Calculated properties

- Co(CO)<sub>3</sub>(NO) adsorbed on Ir(111)-(2×2)-O with 0.25 ML O in fcc hollows, coverage 0.98 per nm², intact: r2SCAN+rVV10 (remark: partly dissociated, with a bond stretched by over 18%; at best metastable, as a reacted form is lower in r2SCAN+rVV10) shortest bond length between an Co atom of the adsorbate and an Ir atom of the surface 2.52 Å, shortest bond length between an C atom of the adsorbate and an Ir atom of the surface 2.11 Å, shortest bond length between an O atom of the adsorbate and an Ir atom of the surface 2.23 Å, shortest bond length between an N atom of the adsorbate and an Ir atom of the surface 1.95 Å, maximum change in Co–N bond length upon adsorption 0.316 Å, maximum change in Co–C bond length upon adsorption 0.138 Å